Within GGA-PBE, GaAlP2 [Ima2, no. 46] is found to have a D_calc of 3.157 g cm⁻³, a mean nearest-neighbour (NN) spacing of 2.382 Å, an a-axis lattice constant of 7.786 Å, a unit-cell edge length b of 7.785 Å and a lattice parameter c of 11.01 Å.

Within GGA-PBEsol, SnGeSe2 [P4/mmm] is found to have a D_calc of 6.056 g cm⁻³, a mean nearest-neighbour (NN) spacing of 2.881 Å, an a-axis lattice constant of 4.077 Å, a lattice parameter c of 5.763 Å and a mean distance d_avg of the 6 nearest atoms from the Se site of 2.882 Å.

TaZrCN [P3m1, no. 156] was studied in GGA-PBEsol, where its D_calc equals 10.58 g cm⁻³, its mean nearest-neighbour (NN) spacing equals 2.254 Å, its a-axis lattice constant equals 3.061 Å, its lattice parameter c equals 5.770 Å and its mean distance d_avg of the 6 nearest atoms from the Zr site equals 2.329 Å.

Within GGA-PBEsol, body-centered cubic titanium is found to have a D_calc of 4.808 g cm⁻³, a mean nearest-neighbour (NN) spacing of 2.780 Å, an a-axis lattice constant of 3.210 Å and a mean distance d_avg of the 8 nearest atoms from the Ti site of 2.780 Å. In the lab, Ti (Im-3m) shows a density of 4.32 g/cm³ (β, high-temperature phase, measurement temperature unclear) and a = 3.307 Å (β (bcc), above 900 °C).

Cu2ClBr [R-3m] was studied in LDA, where its D_calc equals 6.211 g cm⁻³, its mean nearest-neighbour (NN) spacing equals 2.507 Å, its a-axis lattice constant equals 3.595 Å, its lattice parameter c equals 17.37 Å and its mean distance d_avg of the 6 nearest atoms from the Cu site equals 2.532 Å.

Within r²SCAN, MgSc2O4 [I4/mmm, no. 139] is found to have a D_calc of 3.919 g cm⁻³, a mean nearest-neighbour (NN) spacing of 1.890 Å, an a-axis lattice constant of 3.727 Å, a lattice parameter c of 10.87 Å and an average distance from the Sc site to its first coordination shell of 1.911 Å.

MoReTe4 [P-6m2, no. 187] was studied in rev-vdW-DF2, where its D_calc equals 8.607 g cm⁻³, its mean nearest-neighbour (NN) spacing equals 2.719 Å, its a-axis lattice constant equals 3.587 Å, its lattice parameter c equals 13.72 Å and its mean distance d_avg of the 3 nearest atoms from the Te site equals 2.719 Å.

Within rev-vdW-DF2, SnGe3Se4 [Cm, no. 8] is found to have a D_calc of 5.526 g cm⁻³, a mean nearest-neighbour (NN) spacing of 2.612 Å, an a-axis lattice constant of 8.887 Å, a unit-cell edge length b of 7.917 Å, a lattice parameter c of 11.99 Å and a β (conventional cell) of 111.7 deg.